DFT results

r2SCAN meta-GGA gives BaReO4 (space group Cmcm) a calculated bandgap of 0.0 eV.